| Crystal | Symmetry | Case | Theory | ΔE_hydrolysis (to H2Se) [eV per H₂O] |
|---|---|---|---|---|
| hexagonal BSe | P-62c | anion: Se | r²SCAN+rVV10 | -1.17 |
| NaAlSe2 | I4/mcm | anion: Se | r²SCAN+rVV10 | -1.01 |
| trigonal Mg4SnGe11Se24 | P312 | anion: Se | r²SCAN+rVV10 | -0.36 |
| monoclinic Cd14SnSe16 | Cm | anion: Se | r²SCAN+rVV10 | 0.46 |